Calculated properties

We ran r2SCAN on tetragonal Pd2HoSi2 (space group I4/mmm, #139) and found that its mean Bader basin volume (Ho) is 15.9 Å³, its mean Bader basin volume (Pd) is 18.6 Å³ and its mean Bader basin volume (Si) is 15.4 Å³.

We ran r2SCAN on orthorhombic Ir3ZrMg2 (space group Cmmm, #65) and found that its elastic constant (C44) is 99.0 GPa, its elastic constant (C55) is 97.6 GPa and its elastic constant (C66) is 68.9 GPa.

We ran r2SCAN+rVV10 on monoclinic UK2Se3 (space group C2/m, #12) and found that its states at the Fermi level is 0.16 per eV per atom.

We ran r2SCAN+rVV10 shifted to the HSE06 gap on orthorhombic ScSeI (space group Pmmn, #59) and found that its refractive index at 589 nm (along a) is 2.83, its refractive index at 589 nm (along b) is 2.84 and its refractive index at 589 nm (along c) is 2.59.

When La6GeBi2Te3 (space group C2/m) is calculated with r2SCAN+rVV10 (remark: metallic, and in good metals electrons carry most of the heat), the bulk over shear modulus is 1.79, the longitudinal sound speed is 3.79 km/s, the transverse sound speed is 2.14 km/s, the mean sound speed is 2.39 km/s, the Debye temperature is 219 K and the minimum lattice thermal conductivity is 0.43 W/(m K).

We ran r2SCAN on NiPtCu2 (space group C2/m) and found that its shear modulus is 74.6 GPa, its Young's modulus is 199 GPa, its Poisson ratio is 0.33, its density is 12.9 g/cm³, its hydrostatic bulk modulus is 201 GPa and its universal anisotropy index is 1.4.

When orthorhombic CsPSeS2 (space group Immm, #71) is calculated with r2SCAN+rVV10, the volume is 30.1 Å³/atom.

When zircon-type VNdO4 is calculated with r2SCAN, the mean Bader charge (Nd) is 2.30 e, the mean Bader charge (V) is 2.26 e and the mean Bader charge (O) is -1.14 e.

We ran HSE06 on Ca2BiHfO6 (space group R3) and found that its theoretical least direct gap is 1.21 eV and its theoretical band gap with spin-orbit coupling is 1.09 eV.

We ran r2SCAN on Pt12AgSn3 (space group P4/mmm) and found that its plasma frequency is 3.12 eV, its rms Fermi velocity is 2.99 ×10⁵ m/s, its resistivity times mean free path is 17.3 ×10⁻¹⁶ Ω m², its lowest plasma frequency is 1.92 eV, its highest plasma frequency is 3.57 eV and its resistivity times mean free path along best axis is 13.9 ×10⁻¹⁶ Ω m².

We ran r2SCAN+U+rVV10 on tetragonal (NH4)2MnCl4·2H2O (space group I-42m, #121) and found that its nearest neighbours (H–O) is 0.97 Å, its nearest neighbours (N–H) is 1.03 Å, its nearest neighbours (Mn–O) is 2.16 Å and its nearest neighbours (H–Cl) is 2.26 Å.

When tetragonal Pd9Cr2V (space group P4/mmm, #123) is calculated with r2SCAN, the electrons per atom (filled shells, V 3d) is 3.7, the band centre from the Fermi level (filled shells, V 3d) is -1.95 eV, the electrons per atom (filled shells, Cr 3d) is 4.8, the band centre from the Fermi level (filled shells, Cr 3d) is -1.80 eV, the electrons per atom (filled shells, Pd 4d) is 9.3 and the band centre from the Fermi level (filled shells, Pd 4d) is -2.92 eV.

We ran r2SCAN+rVV10 on monoclinic Ba6As2I3Cl (space group C2/m, #12) and found that its electrons per atom (filled shells, Ba 5p) is 6.0, its band centre from the Fermi level (filled shells, Ba 5p) is -14.83 eV, its electrons per atom (filled shells, As 4s) is 1.8, its band centre from the Fermi level (filled shells, As 4s) is -10.16 eV, its electrons per atom (filled shells, As 4p) is 5.0 and its band centre from the Fermi level (filled shells, As 4p) is -2.27 eV.

We ran r2SCAN shifted to the HSE06 gap on Ca2Ag3F7 (space group Cmc21) and found that its refractive index at long wavelengths is 1.60, its electronic permittivity is 2.57, its refractive index at 589 nm is 1.62, its birefringence at long wavelengths is 0.020, its birefringence at 589 nm is 0.024 and its Abbe number is 43.

We ran r2SCAN on orthorhombic Cu6La5 (space group Cmmm, #65) (remark: metallic, and in good metals electrons carry most of the heat) and found that its bulk over shear modulus is 4.48, its longitudinal sound speed is 3.09 km/s, its transverse sound speed is 1.28 km/s, its mean sound speed is 1.45 km/s, its Debye temperature is 150 K and its minimum lattice thermal conductivity is 0.38 W/(m K).

When Er2NiSn6 (space group Cmmm) is calculated with r2SCAN (remark: metallic, and in good metals electrons carry most of the heat), the bulk over shear modulus is 1.58, the longitudinal sound speed is 3.91 km/s, the transverse sound speed is 2.29 km/s, the mean sound speed is 2.54 km/s, the Debye temperature is 263 K and the minimum lattice thermal conductivity is 0.57 W/(m K).